Computed values

Within PBEsol, ReAg8 (space group I4/mmm) is found to have a V/N of 16.4 Å3/atom.
Ga₄MgV₂ (space group No. 139) was studied in PBEsol, where its ΔEf equals -0.21 eV atom⁻¹.
CrFeCoSn (space group F-43m) was studied in PBEsol (remark: doubtful), where its net spin moment equals 0.64 μB per atom.
Within WC, CaLiSn (space group No. 139) (in the CaLiBi lattice) is found to have a frequency of the lowest Γ-point optical mode (negative values denote imaginary frequencies) of 56.80 cm-1.